First-principles data

## monoclinic ErBa₃Sb₃ (space group C2/c, no. 15)
r2SCAN+rVV10 results
effective electron mass along a*: 0.22 m_e
electron effective mass along [001]: 0.69 m_e
effective electron mass in the b direction: 1.5 m_e

## Na3MnF7 (space group Cm)
r2SCAN+U results
effective electron mass in the b direction: 6.5 m_e
effective electron mass in the a direction: 7.2 m_e
effective mass of electrons along the ab-plane normal: 14 m_e

## rhombohedral Ga₂SrSb₂O₇ (space group R32, no. 155)
DFT (r2SCAN) results
effective mass of electrons in the (001) plane: 0.63 m_e

## C16H10AgF6N4O2Sb (space group P-1)
r2SCAN+rVV10 results
electron effective mass m_e* (2° off the b-axis): 2.0 m_e
effective electron mass at 2° to the a* axis: 20 m_e
electron effective mass at 7° from the c axis: 37 m_e

## Rb2Gd2Te3S (space group P3m1)
r2SCAN+rVV10 results
effective mass of electrons in the (001) plane: 0.57 m_e
electron effective mass along [001]: 0.99 m_e

## monoclinic C₁₃H₂₄OS₂ (space group P2₁, no. 4)
r2SCAN+rVV10 results
effective electron mass in the b direction: 1.5 m_e
effective electron mass in the a direction: 3.6 m_e

## HgAlCl4 (space group P-1)
r2SCAN+rVV10 results
electron effective mass m_e* at 3° to [111]: 0.84 m_e
electron effective mass m_e* at 31° to [01−1]: 2.7 m_e
electron effective mass along a direction 17° from [100]: 7.4 m_e

## RbSr2AtO6 (space group R-3)
DFT (r2SCAN) results
effective mass of electrons in the (001) plane: 0.86 m_e
electron effective mass along [001]: 0.76 m_e